First-principles data

r²SCAN run on Hf2Zr2O in P-3m1, #164 finished: bulk modulus = 133 GPa
r²SCAN run on post-perovskite CaPtO3 finished: bulk modulus = 170 GPa
r²SCAN+rVV10 run on MgCd7Se8 in F-43m, #216 finished: bulk modulus = 54 GPa
r²SCAN run on Ti5Al2Sn in I4/mmm, #139 finished: bulk modulus = 116 GPa
r²SCAN run on Sn2Sb2Se5 in P-3m1, #164 finished: bulk modulus = 28 GPa
GGA-PBEsol run on Cu2TiTe3 in C2/m, #12 finished: bulk modulus = 52 GPa
r²SCAN+rVV10 run on Ca2Au3In5 in Cmc21, #36 finished: bulk modulus = 73 GPa
r²SCAN run on BeZnSn2Sb4 in I-4 finished: bulk modulus = 50 GPa
r²SCAN run on Mn4Fe2Ga3 in I4/mmm finished: bulk modulus = 103 GPa